First-principles data

Task: estimate the PBE+D3(BJ) result for a sheet of WSSe (P-3m1) (3 layers) (remark: doubtful).
Answer: electron affinity 3.6 eV

Task: estimate the GGA-PBE result for a (110)-oriented film of gallium antimonide (about 9 Å thick).
Answer: electron affinity 4.0 eV

Q: What does LDA give for a two-dimensional structure of rhombohedral cadmium chloride (R-3m) (5 layers)?
A: The electron affinity is 4.9 eV.

Task: estimate the GGA-PBEsol result for the (11-20) surface of Y2ScGaN4 (R3m) (8.2 Å film).
Answer: electron affinity 2.5 eV

Q: What does PBE+D3(BJ)-ATM give for a two-dimensional structure of trigonal ordered InSe0.5S0.5 (P-3m1) (3 layers) (remark: doubtful)?
A: The electron affinity is 4.9 eV.

Q: What does LDA give for the hexagonal InAlO3(10-10) surface (P63/mmc) (8.5 Å film)?
A: The electron affinity is 4.8 eV.

Task: estimate the GGA-PBEsol result for the monoclinic scandium aluminate(100) surface (C2/m) (18.5 Å film).
Answer: electron affinity 2.3 eV

Q: What does HSE06@PBE give for the monoclinic Cd3SSeTe(010) surface (Cm) (4.3 Å film)?
A: The electron affinity is 3.4 eV.

Task: estimate the GGA-PBE result for the (010) surface of InGa2Al2As5 (Cm) (4.1 Å film).
Answer: electron affinity 3.6 eV

Q: What does r²SCAN give for the CuPt-type GaAs0.5Sb0.5(11-20) surface (6.3 Å film)?
A: The electron affinity is 4.8 eV.

Q: What does LDA give for a two-dimensional structure of monoclinic ordered W0.5Mo0.5S1.75Se0.25 (Pm) (2 layers) (remark: doubtful)?
A: The electron affinity is 4.2 eV.

Q: What does r²SCAN give for the layered perovskite KLaTiO4(100) surface (3.8 Å film)?
A: The electron affinity is 1.5 eV.

Q: What does LDA give for the (110) surface of Si3C2Ge (C2221) (9.1 Å film)?
A: The electron affinity is 4.4 eV.

Q: What does HSE06@PBE give for the (100) surface of orthorhombic ZnGeN2 (Pna21) (8.2 Å film)?
A: The electron affinity is 4.2 eV.

Q: What does HSE06@PBE give for the orthorhombic Si3GeSn2(100) surface (Imm2) (8.2 Å film, hydrogen-capped)?
A: The electron affinity is 3.3 eV.

Task: estimate the LAK result for the (100) surface of Al3PSb2 (Imm2) (4.2 Å film).
Answer: electron affinity 3.6 eV

Task: estimate the GGA-PBEsol result for the monoclinic ordered In0.5Al0.5BSb2(010) surface (Cm) (8.1 Å film).
Answer: electron affinity 4.4 eV

Q: What does r²SCAN give for the zincblende magnesium selenide(110) surface (F-43m) (8.4 Å film)?
A: The electron affinity is 3.1 eV.

Task: estimate the PBE+D3(BJ) result for the orthorhombic Ba2CuO3(010) surface (Immm) (8.2 Å film).
Answer: electron affinity 2.4 eV

Task: estimate the GGA-PBEsol result for the trigonal InGa2AsSb2(11-20) surface (P3m1) (6.5 Å film).
Answer: electron affinity 4.6 eV

Q: What does HSE06+D3(BJ) give for a two-dimensional structure of antimony oxysulfide?
A: The electron affinity is 3.2 eV.

Task: estimate the GGA-PBEsol result for the (100) surface of CoNbO4 (C2/m) (5.8 Å film).
Answer: electron affinity 6.7 eV

Task: estimate the GGA-PBEsol result for the monoclinic ordered GaP0.25As0.25Sb0.5(010) surface (Cm) (10.3 Å film).
Answer: electron affinity 4.2 eV

Q: What does r²SCAN give for a (001)-oriented film of aluminum nitride (about 8 Å thick, with In for the outermost Al)?
A: The electron affinity is 1.5 eV.

Task: estimate the revTPSS result for the (11-20) surface of SnSi5 (P3m1) (8.0 Å film, hydrogen-capped).
Answer: electron affinity 3.6 eV

Q: What does GGA-PBEsol give for the (10-10) surface of wurtzite ZnS (P63mc) (6.7 Å film)?
A: The electron affinity is 3.8 eV.
As measured, ZnS (phase not stated) has an electron affinity of 3.9 eV (300 K).

Q: What does GGA-PBE give for a (11-20)-oriented film of MgSnAs2 (about 9 Å thick (on the ordered crystal's own axes), with Bi for the outermost As)?
A: The electron affinity is 4.3 eV.

Q: What does GGA-PBEsol give for the (001) surface of rutile SnO2 (P42/mnm) (9.6 Å film)?
A: The electron affinity is 6.0 eV.
Experimentally, SnO2 (P42/mnm) has an electron affinity of 4.9 eV.

Q: What does PBE+rVV10L give for the trigonal Sn3SeTe2(11-20) surface (P-3m1) (8.7 Å film)?
A: The electron affinity is 4.0 eV.

Task: estimate the optB86b-vdW result for the (11-20) surface of BeZnO2 (P3m1) (7.4 Å film).
Answer: electron affinity 3.8 eV

Task: estimate the PBE+D3(BJ) result for the β-silicon nitride(0001) surface (P63/m) (5.8 Å film).
Answer: electron affinity 3.8 eV
Measurements on Si3N4 (amorphous) find an electron affinity of 2.1 eV.

Task: estimate the LDA result for the monoclinic ordered Ge0.5Si0.5O2(100) surface (P21) (4.3 Å film).
Answer: electron affinity 4.4 eV